Computed values

| Formula | Symmetry | Case | Method | Remark | Highest phonon wavenumber at q = 0 (without LO–TO splitting) [1/cm] |
|---|---|---|---|---|---|
| orthorhombic Cu3Ge | - | uniaxially strained by -1.5% along [001] | MACE-MPA-0 (machine-learned potential) | without LO-TO splitting | 209 |
| orthorhombic MgCaBaTe3 | Cmcm, orthorhombic | biaxially strained by +3% in the (100) plane, cell otherwise fixed | PBEsol | without LO-TO splitting | 270 |
| HfTiAl2 | P4/mmm | +3% shear strain between [001] and [110] | r2SCAN | without LO-TO splitting | 323 |
| Rb2AuF5 | P4/mmm | - | PBEsol | without LO-TO splitting | 556 |
| monoclinic Cd2MgSeSTe | Cm, monoclinic | biaxially strained by +3% in the (001) plane | PBEsol | without LO-TO splitting | 313 |
| B5N4Sb | I-4m2 | - | SevenNet-l3i5 (machine-learned potential) | without LO-TO splitting | 1096 |
| tetragonal Al2Co3W | P4/mmm, tetragonal | biaxially strained by +1.5% in the (001) plane, cell otherwise fixed | EAM (force field) | doubtful: it relaxed to a cell whose proportions differ from the given one's by over 8%; without LO-TO splitting | 275 |
| tetragonal Zn2Rh2CaB | P4/mmm, tetragonal | - | PET-OMat-S (machine-learned potential) | without LO-TO splitting | 542 |